DFT results

r²SCAN run on HfRh6Si4 [P-6m2, #187], Ru incorporated on the Rh sublattice (Ru(Rh)) (5-fold site), 1 in 18 finished: cell length a = 6.941 Å, c = 3.703 Å, avg. dopant–NN distance (5 neighbors) = 2.436 Å, volume change per atom = -0.009 %
HSE run on Ga2Al3PAs4 [R3m, #160] finished: cell length a = 3.989 Å, c = 48.82 Å
r²SCAN run on MgZrGa6 [P4/mmm, #123] finished: cell length a = 5.846 Å, c = 4.022 Å
r²SCAN run on Zr4RhCo [I422], Hf substituting for Zr, 1 in 16 finished: cell length a = 6.404 Å, c = 5.598 Å, avg. dopant–NN distance (15 neighbors) = 3.195 Å, volume change per atom = -0.188 %